Simulation summary

crystal & symmetry & case & method & remark & net spin magnetic moment per cell [Bohr magnetons] & largest single-site spin moment (m$_{max}$) [Bohr magnetons] \\
\hline
monoclinic Cd$_2$HgS$_3$ & Cm & Cu$_{\mathrm{Cd}}$ (site 4 of 4), substituted fraction x = 1/12 & DFT (PBEsol) & doubtful & 0.243 & 0.078 \\
tetragonal SrTiO$_3$ & I4/mcm & In$_{\mathrm{Sr}}$, substituted fraction x = 1/8 & r²SCAN+D3(BJ) & doubtful: the cell's symmetry or starting geometry may have kept it from a lower structure & 0.000 & 0.000 \\